| formula | space group | system | functional | remark | γ_surf [J/m2] | experimental value |
|---|---|---|---|---|---|---|
| CoNiAl2 | P4/mmm, No. 123 | (1 1 0) slab, 6.1 Å thick film | SevenNet-0 (machine-learned potential) | - | 1.54 | - |
| Ca4Bi2O | I4/mmm, No. 139 | (1 0 0) slab, 11.8 Å thick film | r2SCAN | - | 0.96 | - |
| CdHgBeTe3 | P3m1, No. 156 | (11-20) slab, 6.7 Å thick film | PBE | - | 0.13 | - |
| TaRe | Cmmm, No. 65 | (1 0 0) slab, 9.4 Å thick film | LDA | - | 3.87 | - |
| Zn3STe2 | Cm | (010) surface, 12.6 Å film | PBEsol | doubtful: it includes the strain energy of another functional's geometry | 0.33 | - |
| IrPtSi2 | P21/m, No. 11 | (0 1 0) slab, 7.1 Å thick film | PBE | - | 1.96 | - |
| AlB2-type TiB2 | P6/mmm | (11-20) surface, 6.0 Å film | r2SCAN | - | 4.13 | - |
| CaCrO4 | I41/amd, No. 141 | (1 1 0) slab, 5.2 Å thick film | PET-OMat-S (machine-learned potential) | - | 0.40 | - |
| CsCNO | Pnma, No. 62 | (1 0 0) slab, 11.7 Å thick film | PBEsol | - | 0.10 | - |
| BeHg2Zn2Te5 | R3m, No. 160 | (11-20) slab, 8.8 Å thick film | PET-MAD-S 1.6+D3(BJ) (machine-learned potential) | - | 0.33 | - |
| θ-Al2Cu | - | (1 0 1) slab, 7.6 Å thick film | PBE | - | 1.10 | - |
| GaBNP | R3m, No. 160 | (11-20) slab, 6.4 Å thick film | PET-OMAD-S+D3(BJ) (machine-learned potential) | - | 1.84 | - |
| Co2NiSi6 | P-3m1, No. 164 | (11-20) slab, 7.5 Å thick film | r2SCAN | - | 1.81 | - |
| rock salt ZnO | - | (1 1 0) slab, 7.7 Å thick film | PBE | - | 1.41 | - |
| YNbO4 | Imm2, No. 44 | (0 1 0) slab, 13.2 Å thick film | PBE | - | 0.70 | - |
| TiCoSi | Pnma | (100) surface, 12.2 Å film | PBE | - | 2.65 | - |
| Sb4SeTe5 | Cm | (010) surface, 4.2 Å film | PBE | - | 0.13 | - |
| V3B4 | Immm | (100) surface, 4.4 Å film | r2SCAN | doubtful: it includes the strain energy of another functional's geometry | 3.96 | - |
| ordered ZnS0.6Se0.4 | R3m, No. 160 | (11-20) slab, 5.8 Å thick film | SevenNet-0 (machine-learned potential) | - | 0.39 | - |
| Ta2O5 | Cmmm, No. 65 | (0 1 0) slab, 6.5 Å thick film | PBEsol | - | 0.78 | - |
| γ-MoC | P-6m2 | (11-20) surface, 5.8 Å film | r2SCAN | - | 3.55 | - |
| LiNbO3 | C2/c, No. 15 | (0 0 1) slab, 19.6 Å thick film | LAK | doubtful: it includes the strain energy of another functional's geometry | 2.26 | - |
| GeSiN2O | P21 | (100) surface, 19.3 Å film | PET-OMat-S (machine-learned potential) | - | 1.67 | - |
| ZrTiNbN3 | Imm2, No. 44 | (0 1 0) slab, 8.9 Å thick film | PET-OMAD-S (machine-learned potential) | - | 1.24 | - |
| rock salt ZrN | Fm-3m, No. 225 | (0 0 1) slab, 6.8 Å thick film | PBEsol | - | 1.60 | - |
| TaWN2 | P3m1, No. 156 | (11-20) slab, 6.1 Å thick film | PET-OMAD-S (machine-learned potential) | - | 1.41 | - |
| Si3C | R3m, No. 160 | (11-20) slab, 16.5 Å thick film | PBEsol | - | 0.84 | - |
| K3P | P63/mmc, No. 194 | (0001) slab, 5.1 Å thick film | PBE+D3 | doubtful: it includes the strain energy of another functional's geometry | 0.31 | - |
| wurtzite GaP | - | (10-10) slab, 13.5 Å thick film | PBE+D3(BJ) | doubtful: it includes the strain energy of another functional's geometry | 0.89 | GaP (zinc-blende, F-43m): surface energy = 1.9 J/m² ((110) face) |
| ZrNi4As2 | P42/mnm, No. 136 | (0 0 1) slab, 3.7 Å thick film | PBEsol | - | 1.74 | - |
| FeSb2 | Pnnm, No. 58 | (0 0 1) slab, 6.2 Å thick film | PET-OMAD-S (machine-learned potential) | - | 1.15 | - |
| SnCSi6 | R3m, No. 160 | (11-20) slab, 7.5 Å thick film | PET-OMat-S (machine-learned potential) | - | 0.93 | - |